Calculated properties

Within harmonic transition-state theory on r2SCAN+rVV10//rev-vdW-DF2, the reaction MoH2Cp2* → MoHCp2* + H* on Mo(110) precovered with 11.4 O per nm² (cell cross-section 1.75 nm^2) (remark: the same calculation in rev-vdW-DF2 missed its lab check on clean surfaces' barriers; the layer has a lower arrangement that the search missed; the barrier may be far too high, as the path may not begin at the reactant's lowest pose; the layer rearranges into a higher form than its reference, and a lower one may exist; a lower path, on which other bonds change too, may exist; may be too fast, as any rise to the separated fragments isn't counted) is found to have a lg(k_fwd/s⁻¹) at 200 °C of -5.5, a lg(k_fwd/s⁻¹) at 300 °C of -2.1, a lg(k_fwd/s⁻¹) at 400 °C of 0.3 and a log10 of the probability of reaction per impinging gas molecule at 300 °C, provided the layer does not block it of -0.7. the reaction Ru(chd)* + O* → Ru(cyclo[CH2CHCHCHCHCH])* + OH* on Ru(0001) (chd: 1,3-cyclohexadiene) was studied in harmonic transition-state theory on RPBE//rev-vdW-DF2, where its log10(kf/s⁻¹) at 200 °C, per site at unit coverages equals -0.3, its log10(kf/s⁻¹) at 300 °C, per site at unit coverages equals 2.0, its log10(kf/s⁻¹) at 400 °C, per site at unit coverages equals 3.7 and its lg(k_rev/s⁻¹) at 300 °C, site-normalised, unit coverages equals 9.8.